{"formula": "Mn3Pt12Cu", "sg": "P4/mmm", "xc": "DFT (r2SCAN)", "net magnetization [μ_B/atom]": 0.84}
{"formula": "tetragonal Ni4Pd3Mn", "sg": "#139", "xc": "PBEsol+DMFT", "calculated band gap Eg [eV]": 0.00}
{"formula": "orthorhombic ZnAg2GeS2Se2", "sg": "#42", "xc": "DFT (r2SCAN)", "ΔHf [eV/atom]": -0.41}
{"formula": "cubic PbCo2Fe", "sg": "#225", "xc": "vdW-DF2", "N(E) within ~0.2 eV of EF [states/eV per atom]": 1.168, "average vF [10⁵ m/s]": 1.945, "spin polarization P close to the Fermi level [%]": -68.66, "maximum atom-resolved spin moment [μB]": 2.960}
{"formula": "cubic AlTiLa2Se6", "sg": "#225", "xc": "DFT-PBEsol", "N(E) within ~0.2 eV of EF [states/eV per atom]": 0.577}
{"formula": "orthorhombic Al2CoSr", "sg": "#63", "xc": "DFT-PBEsol", "incompressibility [GPa]": 59}
{"formula": "L21 Co2CrGe", "xc": "PET-OMat-S (machine-learned potential)", "V/N [Å³/atom]": 11.9}
{"formula": "cubic Ni7Ge", "sg": "#225", "xc": "WC", "N(E) within ~0.2 eV of EF [states/eV per atom]": 1.323, "spin polarization P close to the Fermi level [%]": -62.62, "maximum atom-resolved spin moment [μB]": 0.558}
{"formula": "monoclinic TlTe2", "sg": "#12", "xc": "DFT (LDA)", "remark": "doubtful: it includes the strain energy of another functional's geometry", "ΔHf [eV/atom]": -0.05}
{"formula": "orthorhombic PdAg2F3Br", "sg": "#38", "xc": "DFT-PBEsol", "V/N [Å³/atom]": 17.2}
{"formula": "hexagonal Ca3P2", "sg": "#194", "xc": "hybrid DFT (HSE06)", "calculated band gap Eg [eV]": 2.32}
{"formula": "orthorhombic PdCo2SiO4", "sg": "#42", "case": "-1.5% biaxial strain in the (001) plane", "xc": "LDA+U", "net magnetization [μ_B/atom]": 0.75}
{"formula": "orthorhombic ZrCu2Te3", "sg": "#44", "case": "at 2 GPa", "xc": "hybrid DFT (HSE06)", "calculated Eg^dir [eV]": 1.271}
{"formula": "orthorhombic ordered Zr0.5Ti0.5Si", "sg": "#25", "case": "at 6 GPa", "xc": "DFT (r2SCAN)", "a-axis lattice constant [angstrom]": 3.714, "unit-cell parameter b [angstrom]": 7.539, "cell parameter along the c axis [angstrom]": 8.970, "calculated density [g/cm³]": 5.165, "avg. NN distance rNN [angstrom]": 2.633, "distance from titanium to the closest atom in its first coordination shell [angstrom]": 2.575}
{"formula": "orthorhombic ErB2C", "sg": "#51", "xc": "PET-OMat-S (machine-learned potential)", "lowest zone-center optical phonon frequency (negative if imaginary) [cm-1]": 116.7}
{"formula": "orthorhombic SnTiSr2O6", "sg": "#25", "xc": "hybrid DFT (HSE06)", "calculated band gap Eg [eV]": 3.96}